Simulation summary

crystal; symmetry; system; functional; volume [Å³/atom]
WMo3S3Te5; #6; under 2 GPa pressure; rev-vdW-DF2; 21.9